{"compound": "Dy2Fe15Co2C", "space_group": "C2/m", "system": "(110) surface", "method": "DFT-r2SCAN", "surface energy σ [J m⁻²]": 2.19}
{"compound": "Mg2CdZnS4", "space_group": "I-42m, No. 121", "system": "(110) surface plane", "method": "r²SCAN+rVV10", "surface energy σ [J m⁻²]": 0.71}
{"compound": "Mg4NiIn", "space_group": "Immm, No. 71", "system": "(011) surface plane, no spin", "method": "DFT-r2SCAN", "surface energy σ [J m⁻²]": 0.65}
{"compound": "Ba2Cu2ThTe5", "space_group": "C2/m, No. 12", "system": "(31-1) surface plane", "method": "r²SCAN+rVV10", "surface energy σ [J m⁻²]": 0.47}
{"compound": "Dy2Fe14Al3", "space_group": "R3m, No. 160", "system": "(0001) surface plane", "method": "DFT-r2SCAN", "surface energy σ [J m⁻²]": 2.05}
{"compound": "Nb4CrSi3", "space_group": "I4/mcm, No. 140", "system": "(001) surface plane", "method": "DFT-r2SCAN", "surface energy σ [J m⁻²]": 2.32}
{"compound": "CsAu2Sn2", "space_group": "I4/mmm", "system": "(001) surface", "method": "DFT-r2SCAN", "surface energy σ [J m⁻²]": 0.12}
{"compound": "SrMo5O8", "space_group": "P21/c", "system": "(012) surface", "method": "DFT-r2SCAN", "remark": "may be polar", "surface energy σ [J m⁻²]": 1.31}
{"compound": "AgMgGaSe3", "space_group": "Cc, No. 9", "system": "(101) surface plane", "method": "r²SCAN+rVV10", "surface energy σ [J m⁻²]": 0.55}
{"compound": "CuHg2InS4", "space_group": "Pmn21", "system": "(210) surface", "method": "DFT-r2SCAN", "surface energy σ [J m⁻²]": 0.33}
{"compound": "SrCaCu(PO4)2", "space_group": "P-1", "system": "(01-1) surface", "method": "r²SCAN+U", "surface energy σ [J m⁻²]": 0.57}
{"compound": "Y4C2F", "space_group": "Imma, No. 74", "system": "(011) surface plane", "method": "DFT-r2SCAN", "surface energy σ [J m⁻²]": 1.29}
{"compound": "perovskite calcium manganite", "space_group": "Pnma, No. 62", "system": "(100) surface plane", "method": "DFT-r2SCAN", "surface energy σ [J m⁻²]": 1.36}
{"compound": "Cs2S2", "space_group": "Immm", "system": "(010) surface", "method": "DFT-r2SCAN", "surface energy σ [J m⁻²]": 0.15}
{"compound": "Bi4MgTe7", "space_group": "P-3m1", "system": "(0001) surface", "method": "r²SCAN+rVV10", "surface energy σ [J m⁻²]": 0.15}
{"compound": "Mg3Ag2Ga9", "space_group": "Immm, No. 71", "system": "(011) surface plane", "method": "DFT-r2SCAN", "surface energy σ [J m⁻²]": 0.65}
{"compound": "germania (GeO2)", "space_group": "I-42d, No. 122", "system": "(112) surface plane", "method": "DFT-r2SCAN", "surface energy σ [J m⁻²]": 1.27}
{"compound": "AlZr3N4", "space_group": "Pm-3m, No. 221", "system": "(100) surface plane", "method": "DFT-r2SCAN", "surface energy σ [J m⁻²]": 1.29}
{"compound": "Zn3GaAlO6", "space_group": "R3m, No. 160", "system": "(11-20) surface plane", "method": "DFT-r2SCAN", "surface energy σ [J m⁻²]": 1.17}
{"compound": "Li2Ca2Cu15", "space_group": "R-3m, No. 166", "system": "(10-11) surface plane", "method": "DFT-r2SCAN", "surface energy σ [J m⁻²]": 1.31}
{"compound": "RbAg3Al2", "space_group": "Cmcm, No. 63", "system": "(100) surface plane", "method": "DFT-r2SCAN", "surface energy σ [J m⁻²]": 0.70}
{"compound": "Ho4BS3", "space_group": "R-3m, No. 166", "system": "(01-12) surface plane", "method": "DFT-r2SCAN", "surface energy σ [J m⁻²]": 0.95}
{"compound": "ScOsGe", "space_group": "P-62m", "system": "(20-21) surface", "method": "DFT-r2SCAN", "surface energy σ [J m⁻²]": 2.02}
{"compound": "FeSb2O6", "space_group": "P4_2/mnm, No. 136", "system": "(211) surface plane", "method": "DFT-r2SCAN", "surface energy σ [J m⁻²]": 1.02}